4H-CSi, defect pair of a carbon-on-silicon antisite and a vanadium atom occupying a silicon lattice site, 4H polytype, charge -1, spin 1, on the quasi-cubic site of Si and the quasi-cubic site of Si, about C1 symmetry, nucleus: Si with 4 C at 1.85 to 1.90 Å, 3.03 Å from the atom with the most spin | PBEsol on HSE06 geometries (remark: the isotropic part lacks core polarization) | ²⁹Si isotropic hyperfine coupling constant -21.6 MHz | ²⁹Si anisotropic HFCC A_aniso (A∥ = A_iso + 2A_aniso) -0.61 MHz
c-Si, defect pair of a substitutional gold atom and an interstitial manganese atom, charge +1, spin 3/2, about C3v symmetry, nucleus: Si with 4 Si at 2.35 to 2.37 Å, 6.08 Å from the atom with the most spin, mean of 6 alike | DD-PBE0 on HSE06 geometries (remark: may be spin-contaminated; sensitive to the k-mesh; the isotropic part lacks core polarization) | ²⁹Si isotropic hyperfine coupling constant 3.75 MHz | ²⁹Si anisotropic HFCC A_aniso (A∥ = A_iso + 2A_aniso) 1.10 MHz
zincblende GeSi, palladium atom occupying a silicon lattice site, an ordered alloy, charge -1, spin 1/2, about C1 symmetry, nucleus: Si with 4 Ge at 2.40 to 2.41 Å, 3.99 Å from the atom with the most spin, mean of 2 alike | r2SCAN on HSE06 geometries (remark: not the lowest state that a search found; the ground state is unsure; sensitive to the k-mesh; rough, as it's sensitive to the k-mesh; the isotropic part lacks core polarization) | ²⁹Si isotropic hyperfine coupling constant -25.3 MHz | ²⁹Si anisotropic HFCC A_aniso (A∥ = A_iso + 2A_aniso) -2.94 MHz
zircon (O4SiZr), defect pair of an aluminum atom occupying a silicon lattice site and a missing oxygen atom, charge 0, spin 1/2, about Cs symmetry, nucleus: Si with 4 O at 1.63 to 1.65 Å, 5.51 Å from the atom with the most spin | PBEsol on HSE06 geometries (remark: the isotropic part lacks core polarization) | ²⁹Si isotropic hyperfine coupling constant -18.0 MHz | ²⁹Si anisotropic HFCC A_aniso (A∥ = A_iso + 2A_aniso) -0.54 MHz
hafnon (HfO4Si), defect pair of a fluorine atom occupying an oxygen lattice site and a titanium atom occupying a hafnium lattice site, charge 0, spin 1/2, about Cs symmetry, nucleus: Si with 4 O at 1.63 to 1.64 Å, 3.58 Å from the atom with the most spin | HSE06 (remark: the isotropic part lacks core polarization) | ²⁹Si isotropic hyperfine coupling constant -2.58 MHz | ²⁹Si anisotropic HFCC A_aniso (A∥ = A_iso + 2A_aniso) -0.46 MHz
zinc-blende GaP (F-43m), Si on P's site, charge 0, spin 1/2, about Cs symmetry, nucleus: Si with 4 Ga at 2.36 to 2.45 Å, part of the defect and with the most spin | PBEsol on HSE06 geometries (remark: probably depends on the cell's size; sensitive to the k-mesh; the isotropic part lacks core polarization) | ²⁹Si isotropic hyperfine coupling constant -10.4 MHz | ²⁹Si anisotropic HFCC A_aniso (A∥ = A_iso + 2A_aniso) -17.0 MHz
sinoite (N2OSi2), defect pair of a carbon atom occupying a nitrogen lattice site and a carbon atom occupying a nitrogen lattice site, charge 0, spin 1, about C1 symmetry, nucleus: Si with 1 O at 1.62 Å, 1 N at 1.72 Å and 2 C at 1.81 to 1.82 Å, 1.82 Å from the atom with the most spin | r2SCAN on HSE06 geometries (remark: the isotropic part lacks core polarization) | ²⁹Si isotropic hyperfine coupling constant 32.1 MHz | ²⁹Si anisotropic HFCC A_aniso (A∥ = A_iso + 2A_aniso) -1.11 MHz
β-Si3N4 (P63/m), Hf on Si's site next to Mg on Si's site, charge -1, spin 1/2, about Cs symmetry, nucleus: Si with 4 N at 1.64 to 1.77 Å, 3.43 Å from the atom with the most spin, mean of 2 alike | PBEsol on HSE06 geometries (remark: the isotropic part lacks core polarization) | ²⁹Si isotropic hyperfine coupling constant 4.13 MHz | ²⁹Si anisotropic HFCC A_aniso (A∥ = A_iso + 2A_aniso) -0.44 MHz
monoclinic HfO2 (P21/c), Si on Hf's site next to Si on Hf's site, charge -1, spin 1/2, about C1 symmetry, nucleus: Si with 4 O at 1.66 to 1.72 Å, part of the defect, 3.97 Å from the atom with the most spin | DD-PBE0 on HSE06 geometries (remark: this charge is never the stable one; the isotropic part lacks core polarization) | ²⁹Si isotropic hyperfine coupling constant -4.74 MHz | ²⁹Si anisotropic HFCC A_aniso (A∥ = A_iso + 2A_aniso) 0.27 MHz
HfO4Zr (Pc), defect pair of an aluminum atom occupying a zirconium lattice site and a silicon atom occupying a hafnium lattice site, polar orthorhombic phase, Hf and Zr in alternate (001) planes, charge 0, spin 1/2, about C1 symmetry, nucleus: Si with 6 O at 1.74 to 1.86 Å, part of the defect, 1.79 Å from the atom with the most spin | HSE06 (remark: a lower, rearranged state exists; the isotropic part lacks core polarization) | ²⁹Si isotropic hyperfine coupling constant 31.3 MHz | ²⁹Si anisotropic HFCC A_aniso (A∥ = A_iso + 2A_aniso) -0.58 MHz
alpha-quartz O2Si, defect pair of a hafnium atom occupying a silicon lattice site and a magnesium atom occupying a silicon lattice site, charge -1, spin 1/2, about C1 symmetry, nucleus: Si with 4 O at 1.61 to 1.65 Å, 4.15 Å from the atom with the most spin | HSE06 (remark: HSE06, which gave the structure, may spread the hole too far; the isotropic part lacks core polarization) | ²⁹Si isotropic hyperfine coupling constant 0.86 MHz | ²⁹Si anisotropic HFCC A_aniso (A∥ = A_iso + 2A_aniso) -0.20 MHz